DFT (PBEsol) run on Sr2TiNbO6 (space group P4/mmm) (remark: doubtful: it includes the strain energy of another functional's geometry) finished: energy of formation = -3.26 eV/atom
r2SCAN meta-GGA run on MgMnTe2 (space group P-4m2) (remark: not the ground state) finished: net moment = 1.25 μB/atom
DFT (PBE) run on InGaO3 (space group R32) finished: mean electron mass = 0.16 m_e
DFT (PBEsol) run on La2Ti2O7 (lanthanum dititanate) (space group Cmc21), (010) in-plane biaxial strain of -1.5%, no out-of-plane cell relaxation (remark: without LO-TO splitting) finished: top optical phonon = 811 cm-1